First-principles data

Ge2MgO6Zn in C2/c, monoclinic was studied in rMS-RPBEl (remark: doubtful: it includes the strain energy of another functional's geometry), where its excess enthalpy over a mechanical mixture of C2/c MgGeO3 and C2/c ZnGeO3 equals -3.708 meV/atom.